Simulation summary

Within rev-vdW-DF2, TMSDMA on the clean Ni(100) surface (coverage 1.04 per nm², intact) is found to have a min. d(N–Ni), adsorbate N to surface Ni of 2.15 Å.